First-principles data

Within PBEsol on HSE06 geometries, an Al–F defect pair (Al_Hf–F_O) in ferroelectric orthorhombic HfO2 (charge -1, spin 1/2, on the O site with 3 Hf at a mean 2.10 Å, about C1 symmetry, nucleus: Hf with 7 O at 2.06 to 2.27 Å, 3.46 Å from the atom with the most spin) (remark: hardly checked against measurements for such a metal; this charge is never the stable one; the electron may be partly the host's own; the orbital term is left out, and may be large; the isotropic part lacks core polarization) is found to have an isotropic ¹⁷⁷Hf hyperfine coupling a of -6.79 MHz and an axial ¹⁷⁷Hf hyperfine coupling b (A∥ = a + 2b) of 2.32 MHz.
Within r2SCAN on HSE06 geometries, an Al–H defect pair (Al_Hf–H_i) in ordered Hf0.5Zr0.5O2 (Pc) (polar orthorhombic phase, Hf and Zr in alternate (001) planes, charge +1, spin 1/2, about C1 symmetry, nucleus: Hf with 7 O at 2.08 to 2.22 Å, 2.13 Å from the atom with the most spin) (remark: a lower, rearranged state exists; the isotropic part lacks core polarization) is found to have an isotropic ¹⁷⁷Hf hyperfine coupling a of -22.9 MHz and an axial ¹⁷⁷Hf hyperfine coupling b (A∥ = a + 2b) of -0.70 MHz.